Compound	Space group	Theory	Result
C4H4N4O	P21/c	r2SCAN+rVV10	b-axis hole effective mass 8.1 m0; effective mass of holes at 3° to the a-axis 16 m0
Rb₂Nd₂ZrSe₆	C2/m	r2SCAN+rVV10	b-axis hole effective mass 0.46 m0; hole effective mass along the a axis 0.56 m0; effective hole mass along the ab-plane normal 11 m0
C₁₁H₁₂BrClN₂O₂	P1̄	r2SCAN+rVV10	hole effective mass along [110] 1.9 m0; hole effective mass at 6° from [11̄0] 15 m0
C₄H₁₄Cl₂N₂OV	C2/c	r2SCAN+rVV10	hole eff. mass (c direction) 4.1 m0; mh* normal to the bc plane 26 m0